Hg3Se2Br2 (No. 199)
functional: r²SCAN+rVV10
density: 7.50 g/cc
cohesive energy: 1.96 eV atom⁻¹
experimental value: Hg3Se2Br2 (monoclinic, C2/m): density 7.577 g/cm³ (calculated from X-ray cell)

KCuCl2F (I4/mcm)
functional: r²SCAN
maximum on-site magnetic moment: 0.61 μ_B
magnetization: 0.00 T
energy change from FM to the most stable non-FM ordering: -111 meV per magnetic atom

Na2ZnCl4 (No. 122)
functional: r²SCAN+rVV10
density: 2.42 g/cc
cohesive energy: 3.14 eV atom⁻¹

CsLaHf2S6 (P-31m)
functional: r²SCAN
modulus of rigidity: 11 GPa
E: 29 GPa